First-principles data

Calculations on Mg₁₃Ir (C2/m) with r²SCAN yield an absorption cross section per particle volume (C_abs/V) for a small sphere immersed in water, 400 to 700 nm of 10 μm²/μm³ and an absorption cross section per particle volume (C_abs/V) for a small sphere immersed in water, 700 to 1350 nm of 2.4 μm²/μm³.
With r²SCAN, we obtain for La2Ag4GaAl3 (P-4m2) an absorption cross section per particle volume (C_abs/V) for a small sphere immersed in water, 400 to 700 nm of 26 μm²/μm³ and an absorption cross section per particle volume (C_abs/V) for a small sphere immersed in water, 700 to 1350 nm of 6.3 μm²/μm³.
With r²SCAN, we obtain for NbPt₄ (Imma) an absorption cross section per particle volume (C_abs/V) for a small sphere immersed in water, 400 to 700 nm of 7.5 μm²/μm³ and an absorption cross section per particle volume (C_abs/V) for a small sphere immersed in water, 700 to 1350 nm of 3.0 μm²/μm³.
Calculations on Ca₂Yb(BO₃)₂ (C2/m) with r²SCAN yield an absorption cross section per particle volume (C_abs/V) for a small sphere immersed in water, 400 to 700 nm of 4.8 μm²/μm³ and an absorption cross section per particle volume (C_abs/V) for a small sphere immersed in water, 700 to 1350 nm of 4.8 μm²/μm³.
Calculations on ScHf₂ZrP₄ (P2/m) with r²SCAN yield an absorption cross section per particle volume (C_abs/V) for a small sphere immersed in water, 400 to 700 nm of 18 μm²/μm³ and an absorption cross section per particle volume (C_abs/V) for a small sphere immersed in water, 700 to 1350 nm of 12 μm²/μm³.
Calculations on ScRhIrSn (I-4m2) with r²SCAN yield an absorption cross section per particle volume (C_abs/V) for a small sphere immersed in water, 400 to 700 nm of 15 μm²/μm³ and an absorption cross section per particle volume (C_abs/V) for a small sphere immersed in water, 700 to 1350 nm of 3.6 μm²/μm³.
Calculations on Eu₂Ru₂O₇ (Fd-3m) with r²SCAN yield an absorption cross section per particle volume (C_abs/V) for a small sphere immersed in water, 400 to 700 nm of 9.9 μm²/μm³ and an absorption cross section per particle volume (C_abs/V) for a small sphere immersed in water, 700 to 1350 nm of 5.9 μm²/μm³.
With r²SCAN, we obtain for PdPt₇Bi₂Sb₂ (I4/mmm) an absorption cross section per particle volume (C_abs/V) for a small sphere immersed in water, 400 to 700 nm of 16 μm²/μm³ and an absorption cross section per particle volume (C_abs/V) for a small sphere immersed in water, 700 to 1350 nm of 3.3 μm²/μm³.